[r2SCAN] low-density a-InGaZnO4 (ρ = 5.24 g/cm³), O atom (bonded to 3 In; 3.52 Å from the defect) at an O vacancy holding one H (charge -1; as H on metal; the missing O was bonded to 2 In and 1 Zn; nearest metals In at 1.6 Å, In at 1.8 Å, Zn at 2.2 Å, Zn at 2.6 Å and In at 3.4 Å) (remark: not checked against measurements; a learned potential made the glass; metals trap two of the electrons, and in HSE06 such forms are almost never as stable as charge +1; without the cell's charged background, about 0.2 eV higher per unit of positive charge; with the core hole its sign may differ): O 1s XPS binding energy shift (initial-state approximation) referenced to the mean of all O sites in the defect-free film = -0.12 eV, O 1s BE shift (initial state only, same atom, defective minus pristine) = 0.20 eV
[r²SCAN+rVV10] t-Hf0.5Zr0.5O2:La (P42/nmc) with 6.25% La on the cation sublattice and 1.56% charge-compensating V_O on the O sublattice, Hf15Zr15La2O63 SQS supercell, one configuration, matched to the polar phase's (111) plane at -2% biaxial strain, own lowest-energy orientation (remark: the tetragonal cell is distorted, and is tetragonal only on average): average effective coordination number of O = 3.3, mean interatomic distance from O to its bonded neighbors = 2.140 Å
[HSE06 ΔSCF on r²SCAN+rVV10 geometries] bare β-Si3N4 (0001) surface, Si atom (bonded to 4 H) of intact adsorbed SiH4, at a coverage of 0.67/nm² (remark: its lab check passed, but had no case like this; the surface is metastable, as it has a lower form; at best metastable, as a reacted form is lower): Si 2p3/2 core-level binding energy (CLBE, from the surface's pre-adsorption vacuum level, aligned to one measured peak) = 106.89 eV, Si 2p3/2 CLS relative to the substrate component = 0.08 eV
[r²SCAN+rVV10 with HSE06 band edges] h-boron nitride [P6_3/mmc], B-site Ru (remark: such peaks were too low in GaN): peak photon energy emitted if hole capture by the -1 charge state is radiative = 2.63 eV
[RPBE at r²SCAN's lattice] 4H-SiC [P63mc], Mg on Si's site next to N on C's site, 4H polytype, charge -1, Cs symmetry, local vibrational mode: the highest of 2, in a phonon gap (remark: its lab check passed, but had no case like this): harmonic vibrational frequency = 714 1/cm
[G₀W₀@r²SCAN + r²SCAN relaxation energies] rhombohedral barium titanate [R3m], Ba-site Ge (remark: the host's gap is unsure; not converged with the cell's size; not checked against measurements): E(+2/0) - E_VBM = 1.73 eV
[HSE06] wurtzite GaN with Be on 8.33% of the cation sites and Ti on 8.33% of the cation sites, stress-free, one quasi-random Ga40Be4Ti4N48 cell (remark: the same calculation in r2SCAN+rVV10 missed its lab check): ion-clamped dielectric constant perpendicular to c = 5.30, high-frequency relative permittivity ε_∞ along c = 5.52
[r2SCAN] magnesium-doped HfO2 in the polar Pca2_1 phase, Mg on 6.25% of cation sites with compensating V_O on 3.12% of O sites, (111) layer biaxially strained by +2%, one Hf30Mg2O62 quasirandom cell, no configurational averaging (remark: not checked against measurements): a-axis lattice parameter = 5.272 Å, b-axis lattice constant = 5.078 Å, c lattice parameter = 5.087 Å
[RPBE ΔSCF on r²SCAN+rVV10 geometries] clean CoSi2(111) surface with Si–Co–Si trilayer termination, C atom (bonded to 3 F and C) of intact adsorbed CF3COOH, at a coverage of 0.91/nm² (remark: not checked against measurements; at best metastable, as a reacted form is lower): C 1s core-level shift relative to C bonded to 3 F and one C in gas-phase CF3COOH after adding the work function of the adsorbate-free surface = -2.00 eV
[RPBE on r²SCAN geometries] chlorinated monoclinic HfO2(-111), with 2.3 terminal Cl and 6.9 bridging Cl per nm², recoil ejection of Cl from the surface, outward normal impulse on an outermost chlorine atom bound to 1 surface hafnium atom, 1.31 nm² simulation cell at 0 K (remark: not checked against measurements): energy to remove a neutral Cl atom to infinity without relaxation = 4.73 eV
[RPBE] Al3Zr [I4/mmm], jump of one host Al atom into a neighboring Al vacancy, 2.93 Å jump with fractional vector -0.5, 0, 0.12, from the 4d Al site to the 4e Al site, D023 structure (remark: not checked against measurements): saddle-point energy relative to the initial state = 1.01 eV, energy barrier for the reverse jump = 0.53 eV
[RPBE on rescaled r²SCAN geometries] tantalum nitride (TaN) [P-6m2], C trapped at a vacancy of N, carbon with 6 Ta in its first coordination shell (remark: not checked against measurements): interstitial C–vacancy binding energy without zero-point correction (positive = attractive) = 8.74 eV, zero-point-corrected vacancy binding energy E_bind of interstitial C (ZPE from r2SCAN, positive when binding is favorable) = 8.73 eV